Calculated properties

Q: What does LDA give for cubic ZnHg3Te4 (P-43m) (remark: doubtful: it includes the strain energy of another functional's geometry)?
A: The ΔE_mix vs. F-43m ZnTe and F-43m HgTe is 8.306 meV atom⁻¹.